[r2SCAN+D3(BJ)] Bi2Sb2SeTe5 in Cm, #8, +4.5% shear, axes [100] and [010]: average nearest-neighbor distance = 3.001 Å, shortest bond length from Te to its first coordination sphere = 2.964 Å, maximum distance from Te to its first-shell neighbors = 3.246 Å
[r2SCAN meta-GGA] PdNiPtSi2 in Pmc21, #26, biaxially strained by +2.4% in the (100) plane: volume = 13 Å³ per atom
[DFT (PBEsol)] Pb2Sn2STe3 in P4/mmm, #123: G_H = 28.41 GPa, modulus of elasticity (Hill average) = 71.30 GPa, elastic stiffness coefficient c11 = 83.78 GPa, elastic stiffness coefficient c12 = 52.27 GPa, elastic stiffness coefficient c13 = 6.98 GPa, elastic stiffness coefficient c33 = 136.1 GPa
[PET-MAD-S 1.6 (machine-learned potential)] Pb2Si3C2Ge3 in R3m: ΔH_f = 0.5 eV per atom